Simulation summary

* 3C-silicon carbide, substitutional vanadium on the C site, charge +3, V relaxed off the site, like an interstitial beside a vacancy, no free-carrier scattering, 1e20 defects/cm³: PBEsol (partly with r²SCAN force constants) + T-matrix and Boltzmann transport (remark: the same calculation in r2SCAN missed its lab check on dopants that give free carriers; may not be converged in the phonon mesh) lattice thermal conductivity κL at 300 K in the mass-only approximation for defect scattering 274 W m⁻¹ K⁻¹